Computed values

clean Ge(100)-p(2×2) surface with asymmetric dimers, surface Ge atom (bonded to 3 Ge, and to C of the adsorbate; 0.4 Å below the adsorbate-free surface's top heavy atom) beside reacted AlMe3 (split into C2H6Al (on Ge) and CH3 (on Ge)), at a coverage of 0.78/nm² by r2SCAN+rVV10 (remark: other products may be lower) => minimum bond distance r_min(Ge–Ge) 2.46 Å, Ge-Ge bond length (max) 2.51 Å, substrate–adsorbate bond distance d(Ge–C) 1.97 Å